[r2SCAN+rVV10] tetragonal Ba2F2MnTe2 [No. 115]: bulk modulus = 45 GPa
[r2SCAN+rVV10] monoclinic C16H19NO2 [No. 4]: electron mass (along b) = 2.4 m_e, electron mass (at 7° from a) = 4.7 m_e, electron mass (at 7° from the normal to the ab plane) = 24 m_e
[r2SCAN + SOC] full-Heusler MnRh2Si: orbital moments (spins along a, Rh) = 0.012 μB, orbital moments (spins along a, Mn) = 0.015 μB
[DFT (r2SCAN)] La2Pd5Ga4 [Fmmm]: width of hyperbolic range = 0.00 eV, mean interband ε2 from 800 to 2500 nm = 42
[DFT (r2SCAN)] orthorhombic Fe2La6Mg [No. 71]: states at the Fermi level = 0.86 per eV per atom
[DFT (r2SCAN)] orthorhombic gallium monoxide [No. 44]: gap slope with pressure = 107 meV/GPa, calculated gap slope with log volume = -7.96 eV, calculated least direct gap slope with log volume = -8.16 eV, hydrostatic bulk modulus = 74.1 GPa
[DFT (r2SCAN)] tetragonal Bi4PdSi2Ti8 [No. 121]: states at the Fermi level = 0.74 per eV per atom
[DFT (r2SCAN)] tetragonal Mg2Rh9Zn [No. 123]: permittivity at 633 nm (ε1) = -26, permittivity at 633 nm (ε2) = 23